First-principles data

formula	symmetry	case	functional	remark	result
Co3GaAl3	R-3m	Ga-site Pb (Pb_Ga), 1 in every 4 substituted	PET-OMat-S (machine-learned potential)	-	substitution energy 2.29 eV
SnTe2	I4/mmm	-	LDA	-	density of states within about 0.4 eV of the Fermi level 0.602 states/eV per atom
NaTlO2 (101) surface	I4_1/amd	8.5 Å slab	WC	-	calculated band gap 1.11 eV
TaNbN2	P-3m1	N-site S (S_N), 25% S doping	rMS-RPBEl	-	density of states within about 0.4 eV of the Fermi level 0.421 states/eV per atom
Ti4Si2CN	P-3m1	neutral vacant Ti site (Va_Ti) (next to 3 N), calculated in a cell of 32 atoms	r2SCAN	-	density of states within about 0.4 eV of the Fermi level 0.382 states/eV per atom
Sr2Mg6Zn3	P-62m	-	HSE06	-	calculated band gap 0.00 eV
Pt4Ni3Sn (100) surface	I4/mmm	7.8 Å slab	r2SCAN	doubtful: the cell isn't fully relaxed	density of states within about 0.2 eV of the Fermi level 0.761 states/eV per atom; spin polarisation near the Fermi level -50.18 %; largest spin moment on one atom 1.023 μB
Al2AsBi	I-42d	-	TPSS	doubtful: it includes the strain energy of another functional's geometry	energy of formation -0.15 eV per atom